Computed values

optB88-vdW//rev-vdW-DF2 run on reaction Sc(MeCp)3* → Sc(cyclo[C(CH2)CHCHCHCH])(MeCp)2* + H* on Al/Sc-terminated Al3Sc(111) precovered with 2.5 CH3CH(CH2)CH3 per nm², A = 2.03 nm² (remark: the same calculation in rev-vdW-DF2 missed its lab check on clean surfaces' barriers; the surface itself rearranges; the layer rearranges into a higher form than its reference, and a lower one may exist; any barrier to entering the layer is left out) finished: energy of the transition state relative to the gas-phase reactant = -0.59 eV
optB88-vdW//rev-vdW-DF2 run on reaction Ir(EtCp)(chd)* → Ir(EtCp)* + chd* on Ir(211) precovered with 7.7 NH per nm², 1.82 nm² cell, chd: 1,3-cyclohexadiene (remark: the same calculation in rev-vdW-DF2 missed its lab check on clean surfaces' barriers; the barrier may be too high, as the path starts above the reactants' lowest state) finished: energy of the transition state relative to the gas-phase reactant = -0.77 eV